{"compound": "CaFe3O(PO4)3", "space_group": "P21/m", "method": "r2SCAN+U and HSE06", "static dielectric constant": 10.2}
{"compound": "HfSc2Ag2S6", "space_group": "P-31m", "method": "DFT-r2SCAN", "static dielectric constant": 23.1}
{"compound": "AlMg2BiO6", "space_group": "R3", "method": "DFT-r2SCAN", "static dielectric constant": 11.9}
{"compound": "InIrZrMg", "space_group": "F-43m", "method": "DFT-r2SCAN", "static dielectric constant": 35.5}
{"compound": "α-MnTe", "space_group": "P63/mmc", "method": "PBEsol+U", "static dielectric constant": 23.2, "measured": "static permittivity 19.3 (hexagonal, single crystal, 300 K, unpolarised light, Kramers-Kronig of IR reflectance)"}
{"compound": "Cu2YLaO2Te2", "space_group": "P4mm", "method": "DFT-r2SCAN", "static dielectric constant": 19.4}
{"compound": "Mo3ZrCs2O12", "space_group": "C2/c", "method": "DFT-r2SCAN", "static dielectric constant": 8.2}
{"compound": "FeLi3N2", "space_group": "Ibam", "method": "r2SCAN and HSE06", "static dielectric constant": 10.6}